Calculated properties

| Compound | Space group | Case | Theory | Remark | Result |
|---|---|---|---|---|---|
| MoBr4 | C2/m | neutral bromine vacancy defect (VBr) (site 1 of 3), 30-atom cell | HISS | - | theoretical maximum gap around the Fermi energy 0.490 eV; theoretical energy gap between occupied and unoccupied states 0.000 eV; total spin magnetic moment of the cell 9 Bohr magnetons; largest local magnetic moment (spin contribution) 1.676 Bohr magnetons |
| CuInSn | P4/nmm | - | MACE-MPA-0 (machine-learned potential) | - | heat of formation 0.00 eV atom⁻¹ |
| TiCo2Al(100) | Imm2 | 4.6 Å film | GGA-PBEsol | - | density of electronic states g(E) within roughly 0.2 eV on either side of the Fermi level 0.953 states/eV per atom; spin polarisation in the vicinity of the Fermi level -55.34 %; largest local magnetic moment (spin contribution) 0.987 Bohr magnetons |
| Au2AgZn | P4/mmm | - | PET-OMat-S (machine-learned potential) | - | minimum optical phonon frequency ω_min at the Γ point (imaginary modes negative) 56.31 1/cm |
| ScSbSeTe2 | C2/m | neutral antisite tellurium on the selenium sublattice (TeSe) (next to 6 Sb), 30-atom cell | r2SCAN+D3(BJ) | - | density of electronic states g(E) within roughly 0.4 eV on either side of the Fermi level 0.193 states/eV per atom |
| NiCu(10-11) | R-3m | 8.5 Å film | PET-OMat-S (machine-learned potential) | - | surface energy σ 1.91 J/m^2 |
| ICl | Cmcm | tellurium-for-iodine substitution (TeI), 1 in 16 | r2SCAN+D3(BJ) | - | total spin magnetic moment of the cell 1 Bohr magnetons; largest local magnetic moment (spin contribution) 0.465 Bohr magnetons |
| Pb4Sn3Se2Te5 | Cm | neutral tellurium vacancy defect (VTe) (site 3 of 5), 42-atom cell | optB88-vdW | - | theoretical maximum gap around the Fermi energy 0.239 eV; theoretical energy gap between occupied and unoccupied states 0.044 eV |
| Co4PtAl5 | P4/mmm | - | HSE | - | density of electronic states g(E) within roughly 0.2 eV on either side of the Fermi level 0.131 states/eV per atom |
| TiV2C2(010) | Immm | 8.0 Å film | MS-PBEl | doubtful: it includes the strain energy of another functional's geometry | surface energy σ 2.27 J/m^2 |
| Nb4Cr4CN3 | Amm2 | neutral oxygen interstitial (O_i), 24-atom cell | GGA-PBEsol | - | density of electronic states g(E) within roughly 0.4 eV on either side of the Fermi level 0.390 states/eV per atom |
| Ba4Mg3 | I4/mmm | (101) surface, 12.5 Å film | v2-sregTM | - | electron work function 2.57 eV |